DFT results

| compound | space group | case | functional | remark | electron effective mass m* [m0] |
|---|---|---|---|---|---|
| rhombohedral Ga₅PAs₄ | R3m | +0.5% (0001) biaxial strain | r2SCAN | - | 0.08 |
| tetragonal SnCsClIBr | P4/mmm | - | PBE | - | 0.12 |
| LuSi2TaO8 | I-4 | - | PBE | doubtful: the k-points may have missed a band edge, or a crossing of bands | 4.34 |
| triclinic TaYBr₇Cl | P1 | +1.2% (100) biaxial strain | LDA | - | 1.43 |
| trigonal GeSi₅C₆ | P3m1 | under uniaxial strain of -3% in the [112̄0] direction | GFN1-xTB (tight binding) | - | 0.65 |
| tetragonal yttrium orthotantalate | I4̄m2 | - | r2SCAN | doubtful | 0.51 |
| trigonal Ge₃Si₃N₈ | P3 | +2% (112̄0) biaxial strain | PBEsol | - | 0.37 |
| SrMgF4 | P4/nmm | - | PBEsol | - | 0.52 |
| tetragonal TiHfCa₃O₇ | I4mm | - | PBEsol | - | 0.65 |
| trigonal CdZn₂Mg₃S₃Se₃ | P31m | under uniaxial strain of -2.4% in the [0001] direction | PBE | - | 0.15 |
| rhombohedral GaAlS₃ | R32 | - | LDA | - | 0.43 |
| orthorhombic Zr₂LaKO₆ | Amm2 | - | PBEsol | doubtful | 0.70 |
| stannic sulfide | - | nanosheet, biaxial in-plane strain ε = +4.5% | LDA | - | 0.39 |
| monoclinic zirconium titanate | P2₁ | - | PBEsol | doubtful | 3.94 |
| MgZnO2 | Pmc21 | +1.6% uniaxial strain along [100] | PBEsol | - | 0.26 |
| monoclinic PbGeO₂ | Cm | - | vdW-DF-cx | - | 0.49 |
| rhombohedral CdMgS₂ | R3̄m | under uniaxial strain of -2.4% in the [112̄0] direction | GLLB-SC | doubtful | 0.33 |
| InSc2AlN4 | P-4m2 | +0.75% biaxial strain in the (001) plane | PBEsol | - | 0.30 |
| tetragonal scandium(III) phosphate | I4̄ | +1.6% (001) biaxial strain | PBE | doubtful | 8.25 |
| Tl3BiF6 | Fm-3m | at 0.5 GPa | PBE | - | 0.83 |
| Bi2Sb2S3Te3 | Cm | - | LDA | - | 0.16 |
| orthorhombic Hf₂MgO₅ | Cmcm | - | LAK | - | 0.50 |
| Ga3P2As | P3m1 | +0.8% biaxial strain in the (0001) plane | PBEsol | - | 0.18 |
| orthorhombic SbInS₂Te | Imm2 | - | PBE | doubtful: the gap is so narrow that the bands may be inverted | 0.58 |
| hexagonal yttrium orthoscandate | P6₃/mmc | - | PBEsol | - | 0.90 |
| orthorhombic Te₂Ta₂O₉ | Fdd2 | fixed Te₂V₂O₉ cell | PBE | - | 0.74 |
| Al2CS | R3m | - | r²SCAN+D3(BJ) | - | 0.33 |
| monoclinic Mg₂GaAlIn₂O₈ | Pm | under uniaxial strain of +3% in the [001] direction | LDA | - | 0.25 |
| tetragonal Na₄SSe | P4/mmm | biaxially strained by +2% in the (001) plane, cell otherwise fixed | LDA | - | 0.24 |
| orthorhombic BaSi₆N₈ | Imm2 | - | PBE | - | 1.02 |
| MoWS2Se2 | P-6m2 | +1.5% biaxial strain in the (0001) plane | PBE+D3(BJ) | - | 0.42 |
| MgCdTe2 | P3m1 | +1.5% biaxial strain in the (0001) plane | PBE+SOC | - | 0.11 |